Crystal; Space group; Case; Theory; Remark; Work function [eV]
CuAuBa2; Fm-3m; (110) surface, 11.0 Å film; HSE06; -; 2.22
Ti5NbAl6; Immm; (001) surface, 17.8 Å film; rev-vdW-DF2; -; 4.23
Y3ScAl4; P4/mmm; (110) surface, 7.4 Å film; AM05; -; 3.22
CdLi2Sb; -; (110)-oriented film, about 7 Å thick, with Mg for the outermost Cd; PBEsol; -; 3.80
IrLa2; P-3m1; (10-10) surface, 14.6 Å film; PBEsol; -; 2.65
GaCo2Y2; Cmmm; (100) surface, 5.6 Å film; PBEsol; -; 3.64
CuAuSrGe2; I-4m2; (100) surface, 6.5 Å film; r2SCAN; -; 3.89
In3Rh2Ir; Cmmm; (010) surface, 19.7 Å film; r²SCAN+SOC; -; 4.69
GaCoZr2; P2_1/m; (010) surface, 11.3 Å film; HSE06; -; 3.89
W2Nb; P-3m1; (10-10) surface, 7.8 Å film; r2SCAN; -; 4.29
Cr2Te2BrI; -; lead atom occupying a chromium lattice site (next to 2 Br and 4 Te) in a sheet, 1 in 12; optPBE-vdW; doubtful; 5.65
V5Ge; Cmmm; (100) surface, 10.3 Å film; PBEsol; -; 4.92
Zn2Ni3W; P4/mmm; (101) surface, 10.3 Å film; r2SCAN; -; 4.42
BiSn5Mg6; Immm; (001) surface, 14.5 Å film; PBEsol; doubtful; 3.85
Ga2Ni3Mn; P-3m1; (10-10) surface, 3.5 Å film; r2SCAN; -; 4.49
Pd4WV; P4/mmm; (110) surface, 7.7 Å film; N12; -; 4.30